{"compound": "BaPt2ZnSn", "space_group": "I-4m2", "method": "r2SCAN", "number of electrons in occupied 5p states per Ba atom": 6.0, "occupied Ba 5p band centre relative to EF [eV]": -13.33, "number of electrons in occupied 5d states per Pt atom": 9.3, "occupied Pt 5d band centre relative to EF [eV]": -3.15, "number of electrons in occupied 3d states per Zn atom": 10, "occupied Zn 3d band centre relative to EF [eV]": -7.30}
{"compound": "trigonal BaS16Ti8", "space_group": "P-3m1", "method": "r2SCAN+rVV10", "barium electric field gradient (Vzz) [×10²¹ V/m²]": -15.9, "EFG asymmetry parameter η at the Ba site": 0.00, "absolute value of the nuclear quadrupole coupling constant of barium [MHz]": 90.7, "Ba NQR frequency ν_NQR (highest line) [MHz]": 45.4}
{"compound": "La4PtTe2S", "space_group": "P2/m", "method": "r2SCAN+rVV10", "average Bader charge of La [e]": 1.56, "average Bader charge of Pt [e]": -2.04, "average Bader charge of Te [e]": -1.34, "average Bader charge of S [e]": -1.53}
{"compound": "YFe2I8", "space_group": "C2/m", "method": "r2SCAN+U+rVV10", "minimum iron–iodine bond distance d_min [Å]": 2.60, "minimum yttrium–iodine bond distance d_min [Å]": 2.92}